Calculated properties

Q: What does DD-r2SCANH with spin-orbit coupling give for RbIO3 in Cc?
A: The E$_g$^dir − E$_g$ (DD-r2SCANH) is 0.66 eV.